DFT results

Within r2SCAN meta-GGA, Y2Pt4InGa [P-3m1] is found to have a ΔE_f of -1.1 eV per atom. Within PET-OMat-S (machine-learned potential), CoTaSc2 [Imm2] is found to have a ΔE_f of -0.1 eV per atom. Within HSE06 hybrid DFT, TiTa2Si3C6 [P3m1] (remark: doubtful: it includes the strain energy of another functional's geometry) is found to have a ΔE_f of -0.1 eV per atom. ordered BiSbSe1.5Te1.5 [Imm2] was studied in r2SCAN meta-GGA, where its ΔE_f equals 0.0 eV per atom. NiFeCaSi2 [C2] was studied in SevenNet-0 (machine-learned potential), where its ΔE_f equals -0.6 eV per atom. Within PET-OMat-S (machine-learned potential), CuCo3MoTa [R3m] is found to have a ΔE_f of 0.0 eV per atom. C5H13Cl3N2Mg [P21] was studied in LAK (remark: doubtful: it includes the strain energy of another functional's geometry), where its ΔE_f equals -0.6 eV per atom. WPt2S4Se2 [P3m1] was studied in RPA@r2SCAN, where its ΔE_f equals -0.4 eV per atom. IrOs2 [C2/m] was studied in DFT (PBEsol), where its ΔE_f equals 0.1 eV per atom. AlWF6 [Fm-3m] was studied in DFT (PBEsol), where its ΔE_f equals -2.5 eV per atom. Within DFT (PBEsol), Ag4FeHf5 [P4/mmm] is found to have a ΔE_f of -0.1 eV per atom. Cd3Hg2S3Te2 [I-4m2] was studied in HSE06 hybrid DFT (remark: doubtful: it includes the strain energy of another functional's geometry), where its ΔE_f equals -0.5 eV per atom. YGeTeO6 [P312] was studied in DFT (PBEsol), where its ΔE_f equals -2.0 eV per atom. Within r2SCAN meta-GGA, SrCs2Se2O8 [R-3m] is found to have a ΔE_f of -1.7 eV per atom. Within DFT (PBEsol), PbGe4S2Te3 [Cm] is found to have a ΔE_f of -0.2 eV per atom. Within DFT (PBEsol), Ag2ZnSiS2Se2 [C2] is found to have a ΔE_f of -0.4 eV per atom. TiMo2Si3C6 [P3m1] was studied in rSCAN (remark: doubtful: it includes the strain energy of another functional's geometry), where its ΔE_f equals 0.0 eV per atom. Within BLYP, CoCdOS [P4/nmm] is found to have a ΔE_f of -0.5 eV per atom. BaGe2P2 [R-3m] was studied in DFT-LDA (remark: doubtful: it includes the strain energy of another functional's geometry), where its ΔE_f equals -0.4 eV per atom. VTaSSe3 [P3m1] was studied in BEEF-vdW (remark: doubtful: it includes the strain energy of another functional's geometry), where its ΔE_f equals -0.8 eV per atom. PdTa [Pm-3m] was studied in SCAN, where its ΔE_f equals 0.0 eV per atom. AgGaTe2 (silver gallium telluride) [P3m1] was studied in MACE-MPA-0 (machine-learned potential), where its ΔE_f equals -0.1 eV per atom. Experiment gives AgGaTe2 (I-42d) a formation enthalpy of -140.2 kJ/mol. ordered Y2Ga0.5Al0.5N3 [C2/m] was studied in mBEEF (remark: doubtful: it includes the strain energy of another functional's geometry), where its ΔE_f equals -1.3 eV per atom. Within DFT (PBEsol), ordered Mg0.2Hg0.8Se0.2Te0.8 [Imm2] is found to have a ΔE_f of -0.3 eV per atom.